First-principles data

Ga<sub>3</sub>PtLa [I4mm, no. 107], (100)-oriented surface, thickness t = 8.7 Å by r2SCAN+SOC -> N(E) within ~0.2 eV of E<sub>F</sub> 0.554 states/eV per atom
Rh<sub>3</sub>Ta, (0001) film, ~11 Å thick, outermost Rh replaced by Cu by HSE06 -> N(E) within ~0.2 eV of E<sub>F</sub> 0.382 states/eV per atom